Calculated properties

## Hg2ZnO3 in Cmc21, (100) surface, 15.8 Å film
HISS results
ionization energy: 6.30 eV

## Al₄InAsSb₄ in R3m, (112̄0) surface, 4.3 Å film
MS1 results
ionization energy: 5.37 eV

## ordered BeSe₀.₅Te₀.₅ in I4̄2d, (110) surface, 9.5 Å film
WC results
ionization energy: 5.73 eV

## Sn₂SrSe₃ in P3̄m1, (101̄0) surface, 11.1 Å film
WC results
ionization energy: 4.82 eV